Computed values

1. AlSc$_3$Si$_2$ in Immm: PET-OMat-S (machine-learned potential) volume per atom 18.9 Å³ per atom
2. ScAlN2 in R3m: CHGNet 0.3.0 (machine-learned potential) volume per atom 12.6 Å³ per atom
3. GeSi in R3: GFN1-xTB (tight binding) volume per atom 21.3 Å³ per atom
4. Ag2PbBr4 in C2/m: MACE-MPA-0 (machine-learned potential) volume per atom 35.2 Å³ per atom